Computed values

LiBiI4 in P2/c; r2SCAN+rVV10; net magnetic moment μ: 0.0 μB/atom
Sr3Cu3Zn in R3m; r²SCAN; net magnetic moment μ: 0.0 μB/atom
PbSn(CN2)2 in Pmc21; r2SCAN+rVV10; net magnetic moment μ: 0.0 μB/atom
Th3NiGa2Al3 in P-62m; r²SCAN; net magnetic moment μ: 0.0 μB/atom